First-principles data

formula & symmetry & case & method & WF [eV] & measured \\
\hline
(0001) Zr$_{2}$Te surface & P6$_{3}$/mmc & - & DFT-r2SCAN & 4.79 & - \\
(10$\bar{1}$3) InLaCa surface & P6$_{3}$/mmc & - & DFT-r2SCAN & 3.00 & - \\
(0 0 1) HgLi$_{8}$ surface & I4/mmm & - & DFT-r2SCAN & 3.04 & - \\
(0 3 1) Ni$_{6}$Mo$_{2}$P$_{3}$ surface & Pmmn & no spin & DFT-r2SCAN & 4.53 & - \\
(0 1 3) Rh$_{14}$Ca$_{5}$B$_{10}$ surface & Fmmm & - & DFT-r2SCAN & 3.64 & - \\
(1 0 0) SnNiTm surface & Pnma & no spin & r²SCAN+rVV10 & 2.85 & - \\
(2 0 1) FeSi-type AlPt surface & - & - & DFT-r2SCAN & 4.93 & - \\
LaPt2Si2 & P4/nmm & (201) surface & DFT-r2SCAN & 3.37 & - \\
(2 1 2) Al$_{2}$CuNb surface & P4/mmm & - & DFT-r2SCAN & 4.35 & - \\
(01$\bar{1}$2) Hf$_{3}$N surface & R$\bar{3}$c & - & DFT-r2SCAN & 3.83 & - \\
(11$\bar{2}$0) Mo$_{4}$Ta$_{3}$Ti$_{2}$ surface & P$\bar{3}$m1 & - & DFT-r2SCAN & 4.69 & - \\
(1 0 3) RuTa$_{2}$ surface & I4/mmm & - & DFT-r2SCAN & 4.56 & - \\
(21$\bar{3}$2) Al$_{5}$Mn$_{2}$ surface & P6$_{3}$/mmc & - & DFT-r2SCAN & 4.22 & - \\
(0001) LiBC surface & P6$_{3}$/mmc & - & r²SCAN+rVV10 & 1.92 & - \\
(1 3 1) Ti$_{4}$HfN$_{6}$ surface & C2/m & - & DFT-r2SCAN & 3.38 & - \\
(3 3 1) Ir surface & - & - & DFT-r2SCAN & 5.08 & Ir (Fm-3m): work function 5.67 eV (one particular crystal face) \\
(11$\bar{2}$0) AlPtMn surface & P6$_{3}$/mmc & - & DFT-r2SCAN & 4.74 & - \\
TaSe & R-3m & (0001) surface & r²SCAN+D4 & 4.93 & - \\
HfVGe & I4/mmm & (114) surface & DFT-PBEsol & 4.04 & - \\
(1 3 1) NbHf$_{5}$N$_{6}$ surface & C2/m & - & DFT-PBEsol & 2.43 & - \\
(1 0 $\bar{1}$) AlBa$_{2}$Ge$_{2}$ surface & C2/m & - & DFT-r2SCAN & 1.98 & - \\
(1 0 3) Mo$_{3}$W$_{5}$ surface & P4/mmm & - & DFT-r2SCAN & 4.41 & - \\
(0 4 1) Mg$_{2}$Sc$_{2}$Y surface & Cmcm & - & DFT-r2SCAN & 3.24 & - \\
Sr2Ca2In2N & I41/amd & (112) surface & DFT-r2SCAN & 2.41 & - \\